Calculated properties

At the r2SCAN molecular dynamics level, the recoil ejection of SiBr3(SiH) from the surface of bare p(2×2) buckled-dimer (100) surface of silicon modified by adding 6.8 HBr per square nanometer (SiBr<sub>3</sub>(SiH) group with 2 Si–Si bonds to the solid and its Si at 3.10 Å below the outermost atom, launched as a whole with 7.341 eV along the outward normal, 1.18 nm² surface cell, T = 0 K, single trajectory) shows a rise of the SiBr3(SiH) (at 24.99 fs) of 0.530 Å, a rise of the SiBr3(SiH) (at 49.19 fs) of 1.01 Å, a rise of the SiBr3(SiH) (at 79.99 fs) of 1.53 Å, a rise of the SiBr3(SiH) (at 115.19 fs) of 2.01 Å, a rise of the SiBr3(SiH) (at 172.39 fs) of 2.51 Å and a rise of the SiBr3(SiH) (at 293.39 fs) of 3.01 Å.